First-principles data

Q: What does r2SCAN give for orthorhombic Ba$_{7}$SiN$_{6}$ (Pbcn)?
A: The field gradient Vzz (Si) is -0.24 ×10²¹ V/m² and the field gradient's asymmetry (Si) is 0.82.